First-principles data

formula  symmetry  functional  result  measured
ScNi₃Pt₄  I4/mmm, tetragonal  DFT-r2SCAN  density ρ 14.85 g/cc; ΔE vs. competing phases 99 meV per atom; atomization energy per atom 5.59 eV atom⁻¹; density of states at the Fermi level 0.81 per eV per atom  -
Ba16Zr3Ti12WO48  R3m  r²SCANh  density ρ 6.25 g/cc; ΔE vs. competing phases 11 meV per atom  -
ZrMoN₂  Pnma, orthorhombic  DFT-r2SCAN  density ρ 8.11 g/cc; ΔE vs. competing phases -34 meV per atom; atomization energy per atom 6.50 eV atom⁻¹; density of states at the Fermi level 0.29 per eV per atom  -
CaTi2SnO6  Amm2  DFT-r2SCAN  density ρ 4.54 g/cc; atomization energy per atom 6.14 eV atom⁻¹  -
Ta2CoSi2  C2/m  DFT-r2SCAN  density ρ 11.37 g/cc; ΔE vs. competing phases 37 meV per atom; atomization energy per atom 6.59 eV atom⁻¹; density of states at the Fermi level 0.28 per eV per atom  -
Cr₁₅Ta₁₆WO₈₈  R3m, rhombohedral  r²SCAN+rVV10  density ρ 5.18 g/cc; ΔE vs. competing phases 4 meV per atom; atomization energy per atom 6.13 eV atom⁻¹  -
Ba₄Rh  Cmce, orthorhombic  DFT-r2SCAN  density ρ 4.10 g/cc; ΔE vs. competing phases 1 meV per atom; atomization energy per atom 2.91 eV atom⁻¹; density of states at the Fermi level 0.70 per eV per atom  -
Hf₃TiN₄  R3̄m, rhombohedral  DFT-r2SCAN  density ρ 11.97 g/cc; ΔE vs. competing phases 43 meV per atom; atomization energy per atom 7.29 eV atom⁻¹; density of states at the Fermi level 0.32 per eV per atom  -
V5Co  Cmmm  DFT-r2SCAN  density ρ 6.83 g/cc; ΔE vs. competing phases 22 meV per atom; atomization energy per atom 4.77 eV atom⁻¹; density of states at the Fermi level 0.90 per eV per atom  -
CaGaO(BO₃)  Ccc2, orthorhombic  DFT-r2SCAN  density ρ 3.26 g/cc; ΔE vs. competing phases 12 meV per atom; atomization energy per atom 5.89 eV atom⁻¹  -
MgPtIn  F4̄3m, cubic  DFT-r2SCAN  density ρ 8.81 g/cc; ΔE vs. competing phases 14 meV per atom; atomization energy per atom 3.94 eV atom⁻¹; density of states at the Fermi level 0.43 per eV per atom  -
GeSi₂S₆  C2/c, monoclinic  r²SCAN+rVV10  density ρ 2.67 g/cc; ΔE vs. competing phases 52 meV per atom; atomization energy per atom 4.14 eV atom⁻¹  -
Ba2O(SeO4)  P21/c  r²SCAN+rVV10  density ρ 4.90 g/cc; ΔE vs. competing phases 25 meV per atom; atomization energy per atom 4.82 eV atom⁻¹  -
dicobalt silicide  P6̄2m, hexagonal  DFT-r2SCAN  density ρ 7.31 g/cc; ΔE vs. competing phases 67 meV per atom; atomization energy per atom 4.96 eV atom⁻¹; density of states at the Fermi level 0.16 per eV per atom  Co2Si (C37, Pnma): density = 7.28 g/cm³
barium indate  P2₁/c, monoclinic  DFT-r2SCAN  density ρ 4.72 g/cc; ΔE vs. competing phases 185 meV per atom; atomization energy per atom 4.70 eV atom⁻¹  -
WS₇F₄₈  Im3̄m, cubic  r²SCAN+rVV10  density ρ 2.77 g/cc; ΔE vs. competing phases 19 meV per atom; atomization energy per atom 3.31 eV atom⁻¹  -
Ti15VS32  R-3m  r²SCANh  density ρ 3.16 g/cc; ΔE vs. competing phases 28 meV per atom  -
Ba₈ZrTi₇O₂₄  I4mm, tetragonal  DFT-HSE06  density ρ 6.05 g/cc; ΔE vs. competing phases 6 meV per atom  -
chalcopyrite LiInS2  I-42d  r²SCAN+rVV10  density ρ 3.44 g/cc; ΔE vs. competing phases -46 meV per atom; atomization energy per atom 3.73 eV atom⁻¹  LiInS2 (orthorhombic, Pna21): density = 3.54 g/cm³
Hg₃ZnS₄  P4̄3m, cubic  DFT-r2SCAN  density ρ 6.81 g/cc; ΔE vs. competing phases 34 meV per atom; atomization energy per atom 2.23 eV atom⁻¹  -
Ba₇MgGa₃₂O₅₆  C2, monoclinic  DFT-r2SCAN  density ρ 4.85 g/cc; ΔE vs. competing phases 47 meV per atom; atomization energy per atom 5.03 eV atom⁻¹  -
Ba₃La₈EuF₃₂  P1, triclinic  PBE0  density ρ 5.88 g/cc; ΔE vs. competing phases 19 meV per atom  -
Bi4CdTe7  P-3m1  r²SCAN+D4  density ρ 7.48 g/cc; ΔE vs. competing phases 14 meV per atom  -
ZrAl₂Ge  I4/mmm, tetragonal  DFT-PBEsol  density ρ 5.31 g/cc; ΔE vs. competing phases 13 meV per atom; density of states at the Fermi level 0.42 per eV per atom  -